DFT results

Q: What does MS-B86bl give for Cr3Fe3Ge2 (space group R32)?
A: The DOS near E$_{F}$ (about ±0.2 eV) is 0.821 states/eV per atom, the spin polarization P close to the Fermi level is -1.81 % and the maximum site-projected spin moment is 1.909 μB.

Q: What does HSE06 hybrid DFT give for RbCdCl$_{2}$Br (space group P4/mmm, no. 123) (+1% strain applied along the [001] axis)?
A: The theoretical E$_{g}$ is 2.64 eV.

Task: estimate the r2SCAN-L result for ZrCu$_{4}$Cd (space group F$\bar{4}$3m, no. 216) (same cell size and shape as ZrCu$_{4}$Zn).
Answer: theoretical E$_{g}$ 0.00 eV

Task: estimate the GGA-PBEsol result for CoPtNi2Ag4 (space group I4mm).
Answer: ρ$_{calc}$ 11.79 g/cm3, average nearest-neighbor distance ⟨d$_{NN}$⟩ 2.682 Å, unit-cell edge length a 3.795 Å, cell parameter along the c axis 15.71 Å and mean distance between the Ag site and its first-shell neighbors 2.835 Å

Q: What does AM05 give for CoPtPdCu (space group P4mm, no. 99) (up-up-down spin configuration)?
A: The net spin moment is 0.24 μ_B/atom.

Q: What does r2SCAN meta-GGA give for Sc$_{5}$PdGa$_{4}$ (space group P4/mmm, no. 123)?
A: The DOS near E$_{F}$ (about ±0.2 eV) is 0.389 states/eV per atom, the modulus of rigidity (Hill average) is 38.03 GPa, the polycrystalline Young's modulus (Hill) is 99.82 GPa, the single-crystal elastic constant C11 is 111.5 GPa, the single-crystal elastic constant C12 is 80.82 GPa and the single-crystal elastic constant C13 is 76.42 GPa.

Q: What does PET-OMat-S (machine-learned potential) give for CoCu$_{8}$ (space group I4/mmm, no. 139)?
A: The lowest ω$_{opt}$(Γ) (< 0 if imaginary) is 145.9 cm⁻¹.

Task: estimate the r2SCAN+D3(BJ) result for AsOF (space group Cc, no. 9) (under 2 GPa pressure) (remark: doubtful).
Answer: electron band mass 0.86 mₑ